DFT results

Crystal & Symmetry & System & Method & Remark & Mean atomic volume [Å3/atom] \\
\hline
ordered Mg$_{0.2}$Zn$_{0.8}$S$_{0.2}$Se$_{0.8}$ & I$\bar{4}$m2 & - & vdW-DF3-opt2 & - & 22.8 \\
CsCl-type InPd & - & - & mBEEF & - & 17.2 \\
Al$_{3}$PAsSb & Cm & - & DFT-LDA & - & 23.6 \\
WMoO6 & R3m & at 8 GPa & N12 & - & 13.2 \\
SiF$_{3}$ & Fm$\bar{3}$m & - & WC & - & 14.6 \\
Zr$_{2}$WN & P6$_{3}$/mmc & - & PET-OMAD-S (machine-learned potential) & - & 15.5 \\
Ti$_{3}$VAl$_{2}$C$_{2}$ & P3m1 & - & PET-OMat-S (machine-learned potential) & - & 13.5 \\
ordered CdCuSi$_{0.5}$Ge$_{0.5}$ & P$\bar{6}$m2 & - & r²SCAN & doubtful: it relaxed to a cell whose proportions differ from the given one's by over 8% & 17.6 \\